Simulation summary

BeCl2 in P-3m1 by LDA (VWN) (remark: doubtful: it includes the strain energy of another functional's geometry) => relative energy E_rel (reference: Ibam structure) 175.4 meV/atom
HP3-SiS2 by r²SCAN+D3(BJ) => relative energy E_rel (reference: Ibam structure) -0.360 meV/atom
SiSe2 in P2_1/c by PBEsol+D3(BJ) (remark: doubtful: it includes the strain energy of another functional's geometry) => relative energy E_rel (reference: Ibam structure) -32.91 meV/atom